| Formula | Symmetry | System | Functional | Remark | Result |
|---|---|---|---|---|---|
| indium zinc oxide (amorphous, 2 In per 1 Zn) | - | O atom (bonded to 3 In and 1 Zn; 3.62 Å from the defect) at an O vacancy (charge 0; the missing O was bonded to 3 In; nearest metals In at 1.9 Å, In at 2.0 Å, In at 2.5 Å, Zn at 3.0 Å and Zn at 3.1 Å) | r2SCAN meta-GGA | not checked against measurements; a learned potential made the glass; with the core hole its sign may differ | initial-state contribution to the O 1s binding energy shift from the average over O atoms in the defect-free film -0.23 eV; O 1s binding energy shift without final-state effects, relative to the same atom in the absence of the defect 0.05 eV |
| wurtzite AlN | P63mc | Ge on Al's site next to Mg on Al's site, charge +1, spin 1/2, about Cs symmetry, nucleus: Ge with 4 N at 1.85 to 1.88 Å, part of the defect, 4.95 Å from the atom with the most spin | DD-PBE0 on HSE06 geometries | - | germanium-73 quadrupole coupling constant (QCC) 5.67 MHz; atomic spin population (Voronoi partitioning) 0.001 electrons |
| cubic GaP | - | Mg–H defect pair (Mg<sub>Ga</sub>–H<sub>i</sub>), charge -1, spin 1/2, about Cs symmetry, nucleus: P with 4 Ga at 2.35 to 2.37 Å, 2.37 Å from the atom with the most spin | DD-PBE0 on HSE06 geometries | this charge is never the stable one; the isotropic part lacks core polarization | isotropic component of the phosphorus-31 hyperfine tensor 171 MHz; ³¹P anisotropic hyperfine coupling constant b (A∥ = a + 2b) 15.8 MHz |
| bare Ru(0001) | - | band of the antisymmetric C-H stretch of CH3 bonded to N (2 modes per cell) at the reacting site after the step SiMe3* → SiMe2* + Me* (earlier: SiMe3(NMe2) dissociates at its bond to NMe2), 1.0 nm² cell | r2SCAN+rVV10 | such values missed their lab check in r2SCAN+rVV10; the product may have lower forms | lowest harmonic frequency in the band 3012 cm^-1; harmonic frequency ω of the band's highest-frequency mode 3023 cm^-1 |
| hydrogen loss from adsorbed CH<sub>3</sub>CH<sub>2</sub>OH (CH<sub>3</sub>CH<sub>2</sub>OH* → CH<sub>3</sub>CHOH* + H*) on the Rh(111) slab carrying 1.9 preadsorbed C5H4Me groups per nm² | - | surface cell area 1.57 nm² | RPBE//rev-vdW-DF2 | it binds differently on the clean surface; the clean surface's cell may differ in width | change in apparent activation energy relative to the clean surface, both measured from the gas phase 0.32 eV |
| Cu_3/RuO<sub>2</sub>(110) (clean surface) | - | lowest-energy structure found, unreacted with the surface | r2SCAN+rVV10 | this method missed its lab check; the slab's magnetism may be an artefact | −E<sub>form</sub> per atom of the adsorbed cluster, relative to isolated adatoms (positive = stable) 0.61 eV; ΔE for detaching one adatom to infinite separation on the surface 0.66 eV |
| ordered Hf<sub>0.5</sub>Zr<sub>0.5</sub>O<sub>2</sub> | Pc | W–H defect pair (W<sub>Hf</sub>–H<sub>i</sub>), polar orthorhombic phase, Hf and Zr in alternate (001) planes, charge -2, spin 1/2, about C1 symmetry, nucleus: O with 2 Zr at 2.11 to 2.26 Å, 1 Hf at 2.27 Å and 1 W at 2.29 Å, 2.29 Å from the atom with the most spin | r2SCAN on HSE06 geometries | - | e²qQ/h for ¹⁷O -1.72 MHz; atomic spin population (Voronoi partitioning) 0.024 electrons |
| aqueous reaction Al(OH)<sub>2</sub>(H<sub>2</sub>O)-OSi(OH)<sub>3</sub> + HBr (Al–O cleavage, Al silicate cluster model) | - | pathway with the new ligand coordinating to the metal first, 3 additional explicit waters, preformed etchant complex at 1 mol/L | LC-ωPBE-D3(BJ)/SMD//B3LYP-D4 | this method missed its lab check; includes the metal's uptake of water; the metal may hold too few waters; forms with a further bridge, which can be much lower, were left out | ΔG of the reactant complex vs. separated reactants (25 °C) -35.4 kJ/mol |
| hydroxylated anatase TiO<sub>2</sub>(001) surface (4.7 terminal OH/nm²) | - | Ti atom (in C4H13N2OTi; bonded to O and 2 N, and to O of the surface) of the adsorbed product of the step O-Ti(NMe2)3* + OH → O-Ti(NMe2)2(OH)* + NMe2 (earlier: Ti(NMe2)4 binds at O-H and loses NMe2 as HNMe2), 0.78 nm⁻² coverage | r2SCAN ΔSCF on r2SCAN+rVV10 geometries | its lab check passed, but had no case like this; the real surface's full reconstruction is left out; its calibration, in a metal, may not carry over; the product may have lower forms; less sure for a transition metal in a compound | Ti 2p3/2 BE (vs. E<sub>vac</sub> of the adsorbate-free surface, one-point calibration to experiment) 461.46 eV |
| gallium zinc oxide (amorphous, 2 Ga per 1 Zn) | - | Ga atom (bonded to 4 O; 2.85 Å from the defect) at interstitial H (charge -1; as a hydroxyl; nearest metals Ga at 2.4 Å, Ga at 2.4 Å, Ga at 2.6 Å, Ga at 2.9 Å and Ga at 3.0 Å) | r2SCAN meta-GGA | such values missed their lab check; a learned potential made the glass; metals trap two of the electrons; includes a lasting rearrangement of the glass | C_Q (e²qQ/h) of ⁷¹Ga 18.1 MHz; quadrupolar asymmetry parameter η<sub>Q</sub> 0.24 |
| elementary step Al(CH<sub>3</sub>)<sub>2</sub>Cl* → Al(CH<sub>3</sub>)<sub>2</sub>* + Cl* on the Al termination of Al<sub>3</sub>Ta(110) at 7.2 nm⁻² Br precoverage | - | surface cell area 1.4 nm² | r2SCAN+rVV10//rev-vdW-DF2 | the same calculation in rev-vdW-DF2 missed its lab check on clean surfaces' barriers; the layer has a lower arrangement that the search missed; the surface itself rearranges; counts from the reactant's rearranged layer; may include a further rebuilding of the surface; the clean surface was searched harder than the layer; it binds differently on the clean surface; the clean surface's value is doubtful | change in apparent activation energy relative to the clean surface, both measured from the gas phase 1.13 eV |
| clean GaN (10-10) facet | - | reaction NH3(g) → NH2* + H* (dissociative adsorption; NH2 goes to the B atom and H to the N atom) at two bonded surface atoms (bare B and bare N), 1.32 nm² surface cell | transition-state theory on RPBE//r2SCAN+rVV10 | r2SCAN+rVV10 missed its lab check on barriers; a higher saddle may lie on the way; the adsorbed state is at another site | lg(k/s⁻¹), adsorbed state → TS, at 700 °C 4.5; lg(k/s⁻¹), adsorbed state → TS, at 900 °C 6.0; lg(k/s⁻¹), adsorbed state → TS, at 1100 °C 7.0 |
| monoclinic HfO<sub>2</sub> | - | Sr–Zr defect pair (SrHf–ZrHf), charge state -2 | r2SCAN meta-GGA | - | net Bader charge of one oxygen atom located 4.3 Å from the centre of the defect -1.33 e |
| amorphous SiO<sub>2</sub> with a surface OH density of 4.1 nm⁻² | - | band of the scissor of CH2 bonded to C and N (mixed with the antisymmetric deformation of CH3 bonded to C; antisymmetric deformation of CH3 bonded to N; one mode per cell) at the reacting site before the step (O)2Hf(NEtMe)2* + H2O → (O)2Hf(NEtMe)(OH)* + HNEtMe (earlier: Hf(NEtMe)4 binds at O-H and loses NEtMe as HNEtMe, then the grafted group loses NEtMe as HNEtMe to another O-H), cell area 1.5 nm² | DFT (PBEsol) | not checked against measurements; one small patch, and a learned potential made the glass | IR band intensity per simulation cell (electric field along the surface normal) 0.7 km/mol |
| CH<sub>3</sub>/PF<sub>3</sub>-covered tetragonal MoSi<sub>2</sub>(112) (Si-terminated, 4.0 PF<sub>3</sub>/nm²) | - | surface cell area 1.24 nm² | rev-vdW-DF2 | the surface itself rearranges; the layer rearranges into a lower form than its reference; an adsorbed state may be short-lived; the layer has a lower arrangement that the search missed; the search may have missed a lower arrangement of the layer | smallest bond length between C of the adsorbate and Si of the surface 1.90 Å; intra-adsorbate C–H bond length 1.10 Å |
| [Ce(C<sub>6</sub>H<sub>5</sub>O<sub>7</sub>)(H<sub>2</sub>O)<sub>5</sub>]⁺ dissolved in water | - | dodecahedral, singlet, ligand bound by 1 alcohol O and 2 carboxyl O, protonated at carboxyl O; ligand, in any protonation state: citrate | B3LYP-D4/C-PCM with no outer waters | - | highest ν<sub>harm</sub> 3826 cm^-1 |
| InSb (F-43m) with Si on 1.56% of the In sites (2.3×10²⁰ cm⁻³) | - | periodic array of neutral dopants, at the undoped r2SCAN+rVV10 lattice, no spin-orbit coupling | r2SCAN meta-GGA | not checked against measurements; the band is ill-defined at some k-points; the sampled k-points may miss some valleys | Fermi energy measured from the bottom of the conduction band 0.879 eV |
| amorphous In-Ga-Zn-O (In:Ga:Zn = 1:3:2) | - | O atom (neighbours Ga at 1.84 Å (which has 3 O), Ga at 1.88 Å (4 O), Zn at 2.02 Å (4 O); 3.26 Å from the defect) at an O vacancy with one H 3.9 Å away (charge 0; as H on metal; the missing O was bonded to 2 Ga and 1 Zn; the metals nearest to the vacant site are Zn at 1.4 Å, Ga at 1.9 Å, Ga at 2.3 Å, Zn at 3.1 Å and Zn at 3.7 Å) | LAK on r2SCAN geometries | a learned potential made the glass; this form is never the stable one in HSE06 | s-orbital spin population in the atom's PAW sphere 0.004 electrons; p-orbital spin population in the atom's PAW sphere 0.056 electrons |
| fifth transition state in the aqueous cleavage of the Si-N bond of Si(NH2)(OH)2-N(SiH3)2 (a cluster model of silicon nitride) by two HF | - | 3 further explicit waters, etchant at 1 mol/L, its parts already together, associative path; at this point: Si-N breaks | B3LYP-D4/C-PCM | - | Si–N(leaving group) distance 3.315 Å; imaginary frequency magnitude 50 cm^-1 |
| monoclinic ZrO<sub>2</sub> | - | Tc dopant on a Zr site (TcZr), spin magnetic moments of 1 and 2 μB in charge states -2 and -3, respectively | HISS | the spin is unsure; a lower electronic state was found; one charge is never the lowest (negative U); the host also self-traps holes; such values missed their lab check | vertical emission energy for radiative capture of a hole by the defect in charge state -3 3.87 eV |
| cubic Mo<sub>3</sub>Si | Pm-3n | Os dopant on a Si site (OsSi) | r2SCAN meta-GGA | not checked against measurements | solution energy of Os relative to bulk Os and bulk Si 1.87 eV |
| HfSiO<sub>4</sub> with an amorphous structure | - | reaction Si-O + CH3OH → Si-OCH3 + H-O of one molecule with one Si-O bond, site-averaged over 3 representative bonds | r2SCAN+rVV10 | barely checked against measurements; a learned potential made the glass; probably about 0.2 eV too low, to judge by coupled cluster on molecules; the search is unsure in glasses with a metal; at some sites the attacked bond doesn't fully break; at some sites a higher saddle may lie on the way; at some sites it includes the molecule's move from another atom, where it may react more easily | E<sub>act</sub> with respect to the molecule's most favorable state next to the bond 1.62 eV |
| Si on Ga's site near the interface of Si3N4 on the polar faces of Al0.25Ga0.75N | - | 5.8 Å into the Al0.25Ga0.75N from interface 1, the metal face, (0001), of Al0.25Ga0.75N against Si3N4, at a site bonded to 4 N, Fermi level at the VBM of Al0.25Ga0.75N, against Si and α-Ga | r2SCAN meta-GGA | one site in one model; not checked against measurements | formation energy, charge state +1 -2.86 eV |
| reaction MoH2Cp2(g) + 16 N2H4(g) → Mo(s) + 10 HCN(g) + 22 NH3(g) | - | - | ωB97M(2) with measured sublimation enthalpies | the same calculation in ωB97M-V missed its lab check | reaction enthalpy ΔH at T = 298 K -15.01 eV |
| RhF<sub>6</sub> adsorbed on a MnP-type RhSi(011) slab (axes b < a < c), Si-terminated and precovered with 7.6 I per nm² | - | surface cell area 1.58 nm² | optB88-vdW//rev-vdW-DF2 | the same calculation in rev-vdW-DF2 missed its lab check on clean surfaces; the layer rearranges into a higher form than its reference, and a lower one may exist | ΔE<sub>ads</sub> (negative for stable adsorption) -4.63 eV |
| N in place of O at the 180° domain wall on (010) in polar orthorhombic (Pca21) Hf0.5Zr0.5O2 | - | with the tetragonal pattern kept and the polar layers in register, cations ordered in planes that alternate along c, at -1% biaxial strain across the polar axis, charge -1, defect at (0.25, 0.75, 0.25) of the non-polar parent's cell, 3-fold O site, one defect per 53 Å² of wall, wall moving with oxygen staying in its cation tetrahedron | LDA on r2SCAN+rVV10 geometries | not checked against measurements; the wall slides freely from some places; uncorrected for its images' field, which can attract the wall | overall energy barrier for the domain wall to pass the defect, easier direction 0.532 eV; overall energy barrier for the domain wall to pass the defect, harder direction 0.561 eV |
| antipolar Pbca ZrO<sub>2</sub> co-doped with 6.25% V on the cation sublattice and 3.12% N on the anion sublattice | - | stress-free, Zr<sub>30</sub>V<sub>2</sub>O<sub>62</sub>N<sub>2</sub> SQS supercell, one configuration | r2SCAN+rVV10 | - | V/N<sub>cation</sub> 33.32 Å3 |
| 3C-SiC | F-43m | interstitial Mn (Mn<sub>i</sub>), charge +1, defect conc. 1E20 cm-3, w/o free-carrier scattering | HSE06 (partly with r2SCAN force constants) + T-matrix and Boltzmann transport | the same calculation in r2SCAN missed its lab check on dopants that give free carriers; the defect's scattering is probably a little low | mean phonon-defect scattering rate at 2 THz (force-constant perturbation only) 0.043 ns⁻¹; mean phonon-defect scattering rate at 3 THz (force-constant perturbation only) 0.25 ns⁻¹; mean phonon-defect scattering rate at 4 THz (force-constant perturbation only) 0.93 ns⁻¹; mean phonon-defect scattering rate at 6 THz (force-constant perturbation only) 6.6 ns⁻¹; mean phonon-defect scattering rate at 8 THz (force-constant perturbation only) 68 ns⁻¹; mean phonon-defect scattering rate at 12 THz (force-constant perturbation only) 120 ns⁻¹ |
| monoclinic InGaZnO<sub>4</sub> | P2/m | Hf–vacancy defect pair (HfIn–VGa), cations ordered, In site, first shell of 6 O with mean distance 2.19 Å, m<sub>tot</sub> = 1 μB at q = +1 and 2 μB at q = 0, metastable (not lowest-energy) state at q = +1 | r2SCAN meta-GGA | may be a broken-symmetry spin state; one charge is never the lowest (negative U); one charge would lose its carrier to a band; such energies were too low in their lab check | vertical photoluminescence energy for electron capture at charge +1 1.58 eV; vertical photoionisation energy for hole release from charge state +1 0.21 eV |
| (110)-oriented aluminum with 6.7 × 10¹⁴ oxygen atoms/cm² added to its bare surface | - | recoil ejection of O from the surface, 0.90 nm² slab at 0 K, outermost O launched along the outward normal, 2 bonds to substrate Al | r2SCAN meta-GGA | - | ⟨d(O-Al)⟩ to the surface before the kick 1.73 Å; net Bader charge of the kicked oxygen atom prior to recoil -1.65 e; average net atomic charge (Bader) per Al atom bonded to it before the recoil is applied 2.46 e |
| Si(100)-(2×1):F with one F per dimer atom | - | etch step Cl2(g) → Cl (on a further Si and a further Si) + Cl (on the site's own Si), with the surface's Si-Si parted (the first reaction of Cl2 near the Si-Si back bond of (*Si)2SiF2; once the site has reacted with 1 F2), 1.18 nm² surface cell | HSE06-D3(BJ)//r2SCAN+rVV10 | r2SCAN+rVV10 missed its lab check on barriers; a lower path may exist; another bond may react more easily | activation energy E<sub>a</sub> with respect to the adsorbed reactant state 0.58 eV; TS energy relative to isolated reactants 0.37 eV; reverse activation barrier 1.50 eV; effective barrier (largest energy rise from an earlier to a later state along the pathway) 0.58 eV |
| cubic WN | Pm-3m | La dopant on a W site (LaW) | r2SCAN meta-GGA | - | q<sub>Bader</sub>(La) 1.40 e; La site moment, m(La) 0 μB; relaxation volume 14.1 Å3; nearest La–N separation 2.28 Å |